Relaxed structures from a DFT study of SiHCl2 adsorbed on Si-terminated MnP-type RhSi(011) (axes b < a < c) precovered with 8.8 Cl per nm²

They can include metastable forms and reference structures, such as a clean host or a free molecule. Learned potentials proposed many of the starting structures, and made any amorphous part.

A slab (Cl16HRh48Si49), relaxed in rev-vdW-DF2 with the first 48 atoms held:
114
Lattice="13.2151 0 0 -5.5688 11.9845 0 0 0 25" pbc="T T F"
Si 12.645 1.027 6
Si 5.431 1.414 6
Si 7.949 4.023 6
Si 0.735 4.41 6
Si 3.253 7.019 6
Si 9.255 7.406 6
Si -1.443 10.016 6
Si 4.559 10.403 6
Rh 10.353 0.718 6.726
Rh 1.421 2.201 6.726
Rh 5.657 3.714 6.726
Rh 9.94 5.197 6.726
Rh 0.961 6.71 6.726
Rh 5.244 8.194 6.726
Rh -3.735 9.707 6.726
Rh 0.548 11.19 6.726
Rh 3.475 0.243 6.992
Rh 7.711 1.756 6.992
Rh -1.221 3.239 6.992
Rh 3.015 4.752 6.992
Rh 7.298 6.235 6.992
Rh -1.681 7.748 6.992
Rh 2.602 9.231 6.992
Rh 6.838 10.744 6.992
Si 3.701 2.543 7.718
Si 9.702 2.93 7.718
Si -0.995 5.539 7.718
Si 5.006 5.926 7.718
Si 7.524 8.535 7.718
Si 0.31 8.922 7.718
Si 2.828 11.531 7.718
Si -4.386 11.918 7.718
Si 0.161 2.173 8.795
Si 6.162 2.559 8.795
Si 8.68 5.169 8.795
Si 1.466 5.556 8.795
Si 3.984 8.165 8.795
Si -3.23 8.552 8.795
Si -0.712 11.161 8.795
Si 5.289 11.548 8.795
Rh 6.848 0.35 9.521
Rh 11.084 1.863 9.521
Rh 2.152 3.346 9.521
Rh 6.388 4.859 9.521
Rh -2.544 6.343 9.521
Rh 1.692 7.856 9.521
Rh 5.975 9.339 9.521
Rh -3.004 10.852 9.521
Rh 4.232 1.408 9.791
Rh 8.443 2.932 9.793
Rh -0.463 4.401 9.794
Rh 3.751 5.934 9.793
Rh 8.042 7.394 9.758
Rh -0.944 8.93 9.806
Rh 3.365 10.4 9.797
Rh 7.577 11.907 9.812
Si 9.097 0.731 10.515
Si 1.956 1.064 10.516
Si 4.396 3.726 10.511
Si 10.471 4.066 10.482
Si -0.279 6.721 10.482
Si 5.781 7.071 10.499
Si 1.088 10.06 10.51
Si 8.247 9.675 10.601
Si 5.648 0.406 11.598
Si 11.64 0.802 11.6
Si 0.956 3.406 11.598
Si 6.921 3.802 11.584
Si 9.466 6.466 11.577
Si 2.245 6.811 11.592
Si 4.802 9.41 11.598
Si -2.484 9.797 11.61
Rh 3.348 0.106 12.312
Rh 7.613 1.588 12.306
Rh -1.348 3.102 12.324
Rh 2.913 4.59 12.304
Rh 7.175 6.114 12.268
Rh 2.495 9.098 12.306
Rh 9.194 4.141 12.436
Rh -1.747 7.615 12.382
Rh 6.77 10.576 12.371
Rh 0.692 1.162 12.489
Rh 4.997 2.638 12.493
Rh 0.3 5.639 12.486
Rh 4.52 7.133 12.472
Rh -0.18 10.132 12.483
Rh 4.129 11.617 12.493
Rh 8.864 8.626 12.723
Si -1.972 5.283 13.128
Si 9.81 1.978 13.328
Si 2.763 2.256 13.342
Si 5.102 4.962 13.35
Si 0.486 7.968 13.335
Si 1.888 11.239 13.337
Si 6.544 8.242 13.37
Si -4.266 10.998 13.414
H 8.886 7.791 14.349
Cl 6.361 1.952 14.395
Cl -0.468 2.196 14.414
Cl 1.666 4.973 14.394
Cl 7.954 5.061 14.357
Cl 3.407 8.155 14.379
Cl 5.492 11.014 14.425
Cl -1.368 11.097 14.396
Si -2.726 7.818 14.479
Cl -2.276 5.667 15.309
Cl 9.7 2.061 15.396
Cl 2.835 2.166 15.404
Cl 4.962 4.979 15.41
Cl 0.488 7.917 15.41
Cl 6.518 8.133 15.447
Cl 1.949 11.138 15.401
Cl -4.473 11.161 15.465
Cl -2.56 8.648 16.338

A slab (Cl16HRh48Si49), relaxed in rev-vdW-DF2 with the first 48 atoms held:
114
Lattice="13.2151 0 0 -5.5688 11.9845 0 0 0 25" pbc="T T F"
Si 12.645 1.027 6
Si 5.431 1.414 6
Si 7.949 4.023 6
Si 0.735 4.41 6
Si 3.253 7.019 6
Si 9.255 7.406 6
Si -1.443 10.016 6
Si 4.559 10.403 6
Rh 10.353 0.718 6.726
Rh 1.421 2.201 6.726
Rh 5.657 3.714 6.726
Rh 9.94 5.197 6.726
Rh 0.961 6.71 6.726
Rh 5.244 8.194 6.726
Rh -3.735 9.707 6.726
Rh 0.548 11.19 6.726
Rh 3.475 0.243 6.992
Rh 7.711 1.756 6.992
Rh -1.221 3.239 6.992
Rh 3.015 4.752 6.992
Rh 7.298 6.235 6.992
Rh -1.681 7.748 6.992
Rh 2.602 9.231 6.992
Rh 6.838 10.744 6.992
Si 3.701 2.543 7.718
Si 9.702 2.93 7.718
Si -0.995 5.539 7.718
Si 5.006 5.926 7.718
Si 7.524 8.535 7.718
Si 0.31 8.922 7.718
Si 2.828 11.531 7.718
Si -4.386 11.918 7.718
Si 0.161 2.173 8.795
Si 6.162 2.559 8.795
Si 8.68 5.169 8.795
Si 1.466 5.556 8.795
Si 3.984 8.165 8.795
Si -3.23 8.552 8.795
Si -0.712 11.161 8.795
Si 5.289 11.548 8.795
Rh 6.848 0.35 9.521
Rh 11.084 1.863 9.521
Rh 2.152 3.346 9.521
Rh 6.388 4.859 9.521
Rh -2.544 6.343 9.521
Rh 1.692 7.856 9.521
Rh 5.975 9.339 9.521
Rh -3.004 10.852 9.521
Rh 4.235 1.406 9.794
Rh 8.446 2.939 9.786
Rh -0.46 4.405 9.787
Rh 3.748 5.93 9.793
Rh 8.057 7.395 9.784
Rh -0.947 8.93 9.79
Rh 3.359 10.408 9.813
Rh 7.575 11.918 9.797
Si 9.095 0.746 10.492
Si 1.951 1.067 10.511
Si 4.396 3.726 10.507
Si 10.481 4.066 10.502
Si -0.299 6.725 10.509
Si 5.783 7.065 10.5
Si 8.226 9.715 10.488
Si 1.088 10.049 10.52
Si 5.648 0.388 11.599
Si 11.622 0.765 11.614
Si 0.951 3.387 11.59
Si 6.936 3.789 11.592
Si 9.471 6.393 11.591
Si 2.232 6.793 11.599
Si 4.759 9.374 11.613
Si -2.469 9.792 11.592
Rh 3.341 0.091 12.295
Rh 7.635 1.565 12.293
Rh -1.348 3.078 12.302
Rh 2.911 4.561 12.311
Rh 7.177 6.075 12.279
Rh -1.782 7.573 12.298
Rh 2.479 9.081 12.336
Rh 6.697 10.502 12.38
Rh 0.668 1.122 12.479
Rh 5.006 2.607 12.468
Rh 9.214 4.133 12.464
Rh 0.297 5.607 12.475
Rh 4.501 7.092 12.458
Rh 8.815 8.619 12.466
Rh -0.195 10.122 12.474
Rh 4.12 11.571 12.517
Si 9.816 1.951 13.329
Si 2.772 2.24 13.325
Si 5.122 4.935 13.334
Si -1.944 5.24 13.325
Si 0.416 7.943 13.336
Si 6.572 8.221 13.336
Si -4.302 10.934 13.356
Si 1.862 11.211 13.37
Cl 6.379 1.979 14.378
Cl -0.288 2.394 14.376
Cl 1.718 5.036 14.391
Cl 8.044 5.094 14.366
Cl -3.029 7.954 14.378
Cl 3.383 8.083 14.381
Cl -1.394 11.085 14.375
Si 5.633 11.282 14.386
H 11.947 0.431 14.94
Cl 9.707 2.033 15.401
Cl 2.84 2.138 15.386
Cl 5.01 4.942 15.394
Cl -1.89 5.155 15.387
Cl 0.309 7.951 15.396
Cl 6.732 7.986 15.379
Cl -4.391 10.925 15.432
Cl 1.76 11.141 15.426
Cl 4.905 10.469 16.122

A slab (Cl16HRh48Si49), relaxed in rev-vdW-DF2 with the first 48 atoms held:
114
Lattice="13.2151 0 0 -5.5688 11.9845 0 0 0 25" pbc="T T F"
Si 12.645 1.027 6
Si 5.431 1.414 6
Si 7.949 4.023 6
Si 0.735 4.41 6
Si 3.253 7.019 6
Si 9.255 7.406 6
Si -1.443 10.016 6
Si 4.559 10.403 6
Rh 10.353 0.718 6.726
Rh 1.421 2.201 6.726
Rh 5.657 3.714 6.726
Rh 9.94 5.197 6.726
Rh 0.961 6.71 6.726
Rh 5.244 8.194 6.726
Rh -3.735 9.707 6.726
Rh 0.548 11.19 6.726
Rh 3.475 0.243 6.992
Rh 7.711 1.756 6.992
Rh -1.221 3.239 6.992
Rh 3.015 4.752 6.992
Rh 7.298 6.235 6.992
Rh -1.681 7.748 6.992
Rh 2.602 9.231 6.992
Rh 6.838 10.744 6.992
Si 3.701 2.543 7.718
Si 9.702 2.93 7.718
Si -0.995 5.539 7.718
Si 5.006 5.926 7.718
Si 7.524 8.535 7.718
Si 0.31 8.922 7.718
Si 2.828 11.531 7.718
Si -4.386 11.918 7.718
Si 0.161 2.173 8.795
Si 6.162 2.559 8.795
Si 8.68 5.169 8.795
Si 1.466 5.556 8.795
Si 3.984 8.165 8.795
Si -3.23 8.552 8.795
Si -0.712 11.161 8.795
Si 5.289 11.548 8.795
Rh 6.848 0.35 9.521
Rh 11.084 1.863 9.521
Rh 2.152 3.346 9.521
Rh 6.388 4.859 9.521
Rh -2.544 6.343 9.521
Rh 1.692 7.856 9.521
Rh 5.975 9.339 9.521
Rh -3.004 10.852 9.521
Rh -0.942 8.943 9.743
Rh 4.234 1.407 9.785
Rh 8.447 2.938 9.791
Rh -0.46 4.405 9.802
Rh 3.749 5.933 9.787
Rh 8.053 7.387 9.756
Rh 3.361 10.399 9.791
Rh 7.574 11.925 9.799
Si 9.096 0.735 10.511
Si 1.957 1.067 10.519
Si 4.398 3.726 10.508
Si 10.482 4.083 10.524
Si -0.305 6.733 10.494
Si 5.785 7.066 10.494
Si 8.222 9.705 10.517
Si 1.078 10.057 10.503
Si 5.652 0.399 11.595
Si 11.636 0.833 11.61
Si 0.943 3.393 11.603
Si 6.931 3.792 11.593
Si 2.223 6.786 11.595
Si 4.774 9.401 11.591
Si -2.461 9.759 11.644
Si 9.514 6.432 11.658
Rh -1.693 7.573 12.221
Rh 3.355 0.09 12.287
Rh 7.614 1.576 12.304
Rh -1.351 3.118 12.346
Rh 2.92 4.57 12.296
Rh 7.181 6.106 12.256
Rh 2.478 9.072 12.291
Rh 6.736 10.581 12.314
Rh 0.695 1.141 12.499
Rh 5.001 2.619 12.481
Rh 9.18 4.12 12.453
Rh 0.302 5.605 12.491
Rh 4.509 7.129 12.461
Rh 8.809 8.627 12.465
Rh -0.17 10.132 12.476
Rh 4.124 11.61 12.479
Si 9.817 1.97 13.326
Si 2.769 2.231 13.341
Si 5.11 4.959 13.327
Si -1.985 5.365 13.346
Si 0.398 7.954 13.335
Si 6.56 8.24 13.291
Si -4.261 10.914 13.34
Si 1.893 11.222 13.337
Cl 6.372 1.966 14.391
Cl -0.451 2.162 14.419
Cl 1.681 4.968 14.376
Cl 8.035 5.151 14.355
Cl 3.367 8.116 14.373
Cl 5.503 10.97 14.39
Cl -1.359 11.087 14.378
Cl 6.692 8.119 15.346
Cl 9.711 1.951 15.392
Cl 2.825 2.133 15.402
Cl 5.011 4.97 15.389
Cl 0.344 8.003 15.392
Cl -4.359 10.871 15.403
Cl 1.954 11.126 15.397
Si -2.362 5.521 15.719
Cl -2.973 7.456 16.112
H 9.812 4.607 16.238
Cl -0.669 5.042 16.796

A slab (Cl16HRh48Si49), relaxed in rev-vdW-DF2 with the first 48 atoms held:
114
Lattice="13.2151 0 0 -5.5688 11.9845 0 0 0 25" pbc="T T F"
Si 12.645 1.027 6
Si 5.431 1.414 6
Si 7.949 4.023 6
Si 0.735 4.41 6
Si 3.253 7.019 6
Si 9.255 7.406 6
Si -1.443 10.016 6
Si 4.559 10.403 6
Rh 10.353 0.718 6.726
Rh 1.421 2.201 6.726
Rh 5.657 3.714 6.726
Rh 9.94 5.197 6.726
Rh 0.961 6.71 6.726
Rh 5.244 8.194 6.726
Rh -3.735 9.707 6.726
Rh 0.548 11.19 6.726
Rh 3.475 0.243 6.992
Rh 7.711 1.756 6.992
Rh -1.221 3.239 6.992
Rh 3.015 4.752 6.992
Rh 7.298 6.235 6.992
Rh -1.681 7.748 6.992
Rh 2.602 9.231 6.992
Rh 6.838 10.744 6.992
Si 3.701 2.543 7.718
Si 9.702 2.93 7.718
Si -0.995 5.539 7.718
Si 5.006 5.926 7.718
Si 7.524 8.535 7.718
Si 0.31 8.922 7.718
Si 2.828 11.531 7.718
Si -4.386 11.918 7.718
Si 0.161 2.173 8.795
Si 6.162 2.559 8.795
Si 8.68 5.169 8.795
Si 1.466 5.556 8.795
Si 3.984 8.165 8.795
Si -3.23 8.552 8.795
Si -0.712 11.161 8.795
Si 5.289 11.548 8.795
Rh 6.848 0.35 9.521
Rh 11.084 1.863 9.521
Rh 2.152 3.346 9.521
Rh 6.388 4.859 9.521
Rh -2.544 6.343 9.521
Rh 1.692 7.856 9.521
Rh 5.975 9.339 9.521
Rh -3.004 10.852 9.521
Rh -0.446 4.413 9.738
Rh 4.23 1.404 9.81
Rh 8.447 2.935 9.793
Rh 3.753 5.935 9.779
Rh 8.06 7.397 9.782
Rh -0.94 8.932 9.794
Rh 3.364 10.394 9.794
Rh 7.572 11.919 9.776
Si 9.116 0.733 10.516
Si 4.403 3.721 10.505
Si 10.493 4.064 10.475
Si -0.288 6.714 10.498
Si 5.786 7.059 10.506
Si 8.229 9.721 10.503
Si 1.091 10.056 10.519
Si 1.943 1.059 10.573
Si 5.668 0.405 11.607
Si 0.937 3.358 11.635
Si 6.942 3.784 11.593
Si 9.478 6.372 11.588
Si 2.234 6.798 11.592
Si 4.785 9.385 11.597
Si -2.442 9.801 11.603
Si 11.682 0.836 11.653
Rh -1.392 3.142 12.194
Rh 7.652 1.58 12.323
Rh 2.942 4.59 12.264
Rh 7.169 6.07 12.294
Rh -1.767 7.565 12.273
Rh 2.483 9.071 12.308
Rh 6.771 10.572 12.292
Rh 3.375 0.091 12.365
Rh 5.013 2.607 12.492
Rh 9.215 4.146 12.469
Rh 0.3 5.594 12.464
Rh 4.525 7.136 12.474
Rh 8.825 8.57 12.451
Rh -0.16 10.136 12.494
Rh 4.143 11.572 12.46
Rh 0.723 1.134 12.559
Si 9.921 1.97 13.299
Si 2.769 2.313 13.319
Si 5.129 4.952 13.319
Si -1.908 5.185 13.35
Si 0.419 7.937 13.329
Si 6.598 8.219 13.33
Si -4.246 10.886 13.32
Si 1.923 11.232 13.34
Cl 6.406 1.986 14.408
Cl 1.709 4.964 14.364
Cl 8.059 5.096 14.38
Cl -3.009 7.873 14.352
Cl 3.355 8.097 14.389
Cl 5.531 10.953 14.378
Cl -1.289 11.129 14.435
Cl 0.101 1.828 15.241
Cl 9.934 1.935 15.365
Cl 4.999 4.928 15.382
Cl -1.813 5.081 15.408
Cl 0.306 7.938 15.391
Cl 6.624 8.088 15.389
Cl -4.358 10.665 15.377
Cl 2 11.138 15.402
Si 2.172 2.086 15.605
H 2.694 0.808 16.141
Cl 2.38 3.42 17.152

A slab (Cl14Rh48Si48), relaxed in rev-vdW-DF2 with the first 48 atoms held:
110
Lattice="13.2151 0 0 -5.5688 11.9845 0 0 0 25" pbc="T T F"
Si 12.645 1.027 6
Si 5.431 1.414 6
Si 7.949 4.023 6
Si 0.735 4.41 6
Si 3.253 7.019 6
Si 9.255 7.406 6
Si -1.443 10.016 6
Si 4.559 10.403 6
Rh 10.353 0.718 6.726
Rh 1.421 2.201 6.726
Rh 5.657 3.714 6.726
Rh 9.94 5.197 6.726
Rh 0.961 6.71 6.726
Rh 5.244 8.194 6.726
Rh -3.735 9.707 6.726
Rh 0.548 11.19 6.726
Rh 3.475 0.243 6.992
Rh 7.711 1.756 6.992
Rh -1.221 3.239 6.992
Rh 3.015 4.752 6.992
Rh 7.298 6.235 6.992
Rh -1.681 7.748 6.992
Rh 2.602 9.231 6.992
Rh 6.838 10.744 6.992
Si 3.701 2.543 7.718
Si 9.702 2.93 7.718
Si -0.995 5.539 7.718
Si 5.006 5.926 7.718
Si 7.524 8.535 7.718
Si 0.31 8.922 7.718
Si 2.828 11.531 7.718
Si -4.386 11.918 7.718
Si 0.161 2.173 8.795
Si 6.162 2.559 8.795
Si 8.68 5.169 8.795
Si 1.466 5.556 8.795
Si 3.984 8.165 8.795
Si -3.23 8.552 8.795
Si -0.712 11.161 8.795
Si 5.289 11.548 8.795
Rh 6.848 0.35 9.521
Rh 11.084 1.863 9.521
Rh 2.152 3.346 9.521
Rh 6.388 4.859 9.521
Rh -2.544 6.343 9.521
Rh 1.692 7.856 9.521
Rh 5.975 9.339 9.521
Rh -3.004 10.852 9.521
Rh 4.235 1.411 9.789
Rh 8.445 2.937 9.799
Rh -0.458 4.402 9.807
Rh 3.75 5.933 9.79
Rh 8.036 7.384 9.757
Rh -0.939 8.946 9.757
Rh 3.361 10.398 9.794
Rh 7.575 11.928 9.803
Si 9.094 0.732 10.518
Si 1.958 1.07 10.521
Si 4.399 3.73 10.516
Si 10.477 4.067 10.489
Si -0.285 6.734 10.484
Si 5.777 7.06 10.52
Si 8.215 9.708 10.52
Si 1.081 10.06 10.507
Si 5.653 0.402 11.598
Si 11.633 0.837 11.608
Si 0.966 3.403 11.612
Si 6.926 3.812 11.608
Si 9.447 6.489 11.599
Si 2.237 6.793 11.595
Si 4.771 9.408 11.597
Si -2.47 9.767 11.647
Rh -1.714 7.556 12.215
Rh 3.354 0.096 12.29
Rh 7.613 1.583 12.313
Rh 2.94 4.58 12.318
Rh 7.189 6.125 12.316
Rh 2.474 9.08 12.302
Rh 6.731 10.594 12.324
Rh -1.338 3.117 12.365
Rh 9.182 4.122 12.434
Rh 0.697 1.149 12.504
Rh 5.002 2.615 12.482
Rh 0.325 5.633 12.504
Rh 4.515 7.145 12.494
Rh 8.796 8.655 12.482
Rh -0.182 10.127 12.476
Rh 4.121 11.627 12.495
Si -1.998 5.36 13.021
Si 9.807 1.977 13.344
Si 2.777 2.239 13.35
Si 5.143 4.967 13.335
Si 6.546 8.264 13.322
Si -4.26 10.934 13.345
Si 1.887 11.232 13.34
Si 0.39 7.962 13.356
Cl 6.384 1.99 14.396
Cl -0.449 2.138 14.429
Cl 1.7 4.991 14.412
Cl 8.252 5.276 14.405
Cl 3.311 8.111 14.399
Cl 5.492 10.976 14.405
Cl -1.346 11.104 14.38
Cl 9.711 2.049 15.408
Cl 2.835 2.14 15.41
Cl 5.112 4.958 15.395
Cl 0.189 7.939 15.414
Cl 6.701 8.149 15.377
Cl -4.34 10.87 15.408
Cl 1.934 11.13 15.401
